Task: estimate the PET-OMat-S (machine-learned potential) result for Ge₃NiPd₂PtSi (space group Pm, no. 6).
Answer: volume per atom 15.6 Å³/atom